Computed values

[r2SCAN+rVV10] bare Cu(111) surface, reaction HfCp(NMe2)3 → C11H22HfN3* + H* (by C-H scission; HfCp(NMe2)3 = (cyclopentadienyl)tris(dimethylamido)hafnium) at a full inhibitor layer of acetic acid (bound by AcOH → C2H3O2* + ½ H2; 6.7 per nm²), less one molecule per cell,, 1.48 nm² supercell (remark: not checked against measurements; a product has no bond to the surface, and might desorb): energy of the adsorbed products relative to the separated reactants = 0.15 eV
[rev-vdW-DF2] bond-breaking step that turns adsorbed CH2C(NH2)NH2 into adsorbed CH2C(NH)NH2 plus hydrogen adatom on Ni/Si-terminated NiSi(111) (remark: not checked against measurements): energy change of the surface reaction, each species adsorbed on its own = -0.49 eV
[rev-vdW-DF2] MoO(OH)Cl2(a) + H(a) → MoOCl2(a) + H2O(a) step on a β-Mo2N(001) slab with both Mo and N in the terminating layer (remark: this method puts whole depositions too far uphill): energy change of the surface reaction, each species adsorbed on its own = 1.53 eV
[rev-vdW-DF2] decomposition of surface-bound CH2CHCH2O to surface-bound CH2CHCHO and hydrogen adatom on Ru(0001) (remark: not checked against measurements): energy change of the surface reaction, each species adsorbed on its own = -0.42 eV